Calculated properties

Calculations on Lu2SnN (R-3m) with WC yield a density of states within about 0.2 eV of the Fermi level of 0.255 states/eV per atom and a mean Fermi velocity of 6.499 10⁵ m/s. Calculations on Sc2TeSe3 (P1) (-3% biaxial strain in the (010) plane) with HSE06 yield a computed band gap of 0.8 eV. Calculations on SrSnF6 (strontium tin fluoride) (R-3) with HSE06 yield a formation energy of -3.2 eV per atom. With SevenNet-0 (machine-learned potential), we obtain for In2Ga2AsSb3 (Pmm2) (+1% biaxial strain in the (100) plane) a lowest optical phonon at the zone centre (negative if imaginary) of 39.84 cm⁻¹.